Formula & Symmetry & System & Method & Remark & Result \\
\hline
monoclinic ZrO2 & P21/c & Cl on O's site next to Ta on Zr's site, charge 0, spin 1, on the O site with 3 Zr at a mean 2.09 Å, about C1 symmetry, nucleus: Zr with 6 O at 2.03 to 2.26 Å and 1 Cl at 2.61 Å, 3.63 Å from the atom with the most spin & HSE06 & - & N↑ − N↓ in the atom's Voronoi cell 0.009 electrons; PAW-sphere s spin population of the atom 0.002 electrons; d-orbital spin population in the atom's PAW sphere 0.006 electrons \\
gaseous iPrNH2 & - & name: isopropylamine & binary-encounter-Bethe (BEB) theory on G0W0 levels//ωB97X-D3(BJ) & not checked against measurements & total electron-impact ionization cross section at 10 eV 0.0476 Å²; total electron-impact ionization cross section at 12 eV 0.296 Å²; total electron-impact ionization cross section at 15 eV 1.33 Å²; total electron-impact ionization cross section at 20 eV 3.89 Å²; total electron-impact ionization cross section at 30 eV 7.78 Å²; total electron-impact ionization cross section at 50 eV 11.0 Å² \\
zinc-blende GaAs & F-43m & S on As's site next to Sn on Ga's site, charge 0, atom: As with 3 Ga at 2.42 to 2.44 Å and 1 Sn at 2.68 Å, 2.7 Å from the defect & r²SCAN ΔSCF & such values missed their lab check; one k-point can split like atoms by about 0.3 eV & As 3d binding energy shift with respect to the pristine bulk -0.22 eV; As 3d initial-state CLS vs. defect-free bulk -0.16 eV; final-state contribution to the As 3d core-level shift relative to the perfect crystal -0.06 eV \\
bare Co(0001) & - & ordered monolayer of the carboxylic acid C19H38O2 (R-COOH → RCOO* + ½ H2, R = octadecyl), 4.76 molecules per nm², 1 per cell & rev-vdW-DF2 & this kind of calculation missed its lab check; such tilts were far too large & tilt angle of the tails relative to the surface normal 35 ° \\
AlN & P63mc, #186 & ordered Y-for-Al substitution (1 per 4 Al sites), wurtzite-type, uncharged Al3YN4 cell in space group P3m1 with full (0001) monolayers of Y, [0001] tensile loading with all other stresses relaxed to zero & PBEsol & not checked against measurements; the cell distorts with no load, and only one orientation of that was followed; a plane has slipped, so the cell is no longer wurtzite; earlier instabilities weren't tested & ideal tensile strength change (σ_alloy − σ_host)/σ_host -20.2 % \\
corundum (Al2O3) & - & N substituting for O neighboring Cl substituting for O (NO–ClO), charge +1, spin 1/2, about C1 symmetry, nucleus: O with 4 Al at 1.86 to 1.98 Å, 2.71 Å from the atom with the most spin & r²SCAN on HSE06 geometries & - & ¹⁷O quadrupole coupling constant 2.22 MHz; N↑ − N↓ in the atom's Voronoi cell 0.017 electrons \\
short-circuited Ru/wz-AlN/Ru heterostructure with all layers (0001)-oriented & - & 8 cation planes thick, hcp Ru strained to fit the film, abrupt single-domain model, with 2/3 N added for each outermost cation at its top interface & PBEsol with a finer k-mesh on r²SCAN+rVV10 geometries & not checked against measurements & areal energy difference ΔE/A (polarised up minus polarised down) -1.46 J/m2 \\
a-Si2N2O with coverages of 1.7 nm⁻² for NH2, 3.4 nm⁻² for OH and 3.4 nm⁻² for NH & - & etch step (*NH)(*O)SiF2 + HF(g) + HF(g) → (*NH)SiF3 + *OH + HF(g) (HF breaking the Si-O back bond, with a second HF as the proton's relay; once the site has reacted with 1 HF), at the Si whose 1.62 Å bond ruptures, initially bound to F at 1.58 and 1.60 Å, O at 1.62 Å and N at 1.68 Å, lateral cell area 1.18 nm² & rev-vdW-DF2//r²SCAN+rVV10 & r2SCAN+rVV10 missed its lab check on barriers; a higher saddle may lie on the way; its edge-sharing tetrahedra may be unusually reactive; one patch of a glass that a learned potential made; one site of one small amorphous model; the saddle covers only a later part of the step; the surface is metastable, as it has a lower form & saddle-point energy relative to the separated-reactant asymptote 0.13 eV \\